Calculated properties

According to HSE06, a regular Si-Si bond with added 2 F near the interface of SiO2 on Si(001) (model 2) (1.9 Å into the Si from interface 1) (remark: one site in one model; a metastable level; the defect moves or rebonds away from this site; this method missed its lab check) has a defect level (+2/+1) above E_V of silicon of 0.85 eV.
At the HSE06 level, an Si2=N• dangling bond near the Si₄O₅N₂/Si(001) interface (3.7 Å into the amorphous Si4O5N2 from interface 2) (remark: one site in one model; one charge is only metastable; this method missed its lab check) shows a defect level (0/-1) above E_V of silicon of -0.05 eV.
At the HSE06 level, O-vacancy defect near the interface between HfO₂ and Si(001) (5.2 Å into the amorphous HfO2 from interface 2, the lower (001) face of Si against HfO2, at a site bonded to 3 Hf) (remark: one site in one model; one charge is only metastable; the glass itself may hold the carrier; this method missed its lab check) shows a defect level (+1/0) above E_V of silicon of 1.14 eV, a thermodynamic transition level (+1/0), energy below the conduction band minimum of Si of -0.01 eV, an ε(+1/0) − E_VBM, a-HfO₂ of 3.83 eV and a (+1/0) charge transition level below the CBM of amorphous HfO₂ of 1.73 eV.
According to TASK, H interstitial near the interfaces of Hf₀.₅Zr₀.₅O₂ on SiO₂ on Si(001) (1.5 Å into the amorphous Hf0.5Zr0.5O2 from interface 3, the second interface of SiO2 with Hf0.5Zr0.5O2, bonded to 1 O at charge +1, bonded to 1 Hf at charge -1) (remark: one site in one model; one charge is only metastable; the same calculation in HSE06 missed its lab check) has a defect level (+1/0) above E_V of silicon of 2.10 eV and a defect level (0/-1) above E_V of silicon of -1.15 eV.